At the PBEsol level, Sc2VNi9 (P4/mmm) shows an electronic density of states near the Fermi level (within about 0.4 eV) of 0.721 states/eV per atom.
According to HSE06, a neutral O interstitial in SrMg6Au4 (P-6m2) (33-atom cell) has an electronic density of states near the Fermi level (within about 0.4 eV) of 0.340 states/eV per atom.
According to r2SCAN+rVV10, Ti2FeRh2CuAl2 (P-4m2) has an electronic density of states near the Fermi level (within about 0.4 eV) of 0.461 states/eV per atom.
According to vdW-DF2, Ca2MgAg3 (P-3m1) has an electronic density of states near the Fermi level (within about 0.4 eV) of 0.530 states/eV per atom.
At the r2SCAN level, ScRuC2 (P4/nmm) shows an electronic density of states near the Fermi level (within about 0.4 eV) of 0.477 states/eV per atom.
At the vdW-DF2 level, a neutral vacancy on the silver sublattice (VAg) in La2NiAg (P21/m) (32-atom simulation cell) shows an electronic density of states near the Fermi level (within about 0.4 eV) of 0.982 states/eV per atom.
According to r2SCAN, a bismuth-on-arsenic substitution (BiAs) (site 4 of 4) in Zr7As4 (P-1) (1/16 substitution) has an electronic density of states near the Fermi level (within about 0.4 eV) of 0.627 states/eV per atom.
At the PBEsol level, a cadmium-on-indium substitution (CdIn) (8-fold site) in La3YIn4 (P4/mmm) (1/16 substitution) shows an electronic density of states near the Fermi level (within about 0.4 eV) of 0.740 states/eV per atom.